Simulation summary

When monoclinic AuBiTe (space group C2/c) is calculated with HISS, the calculated energy gap is 0.7 eV.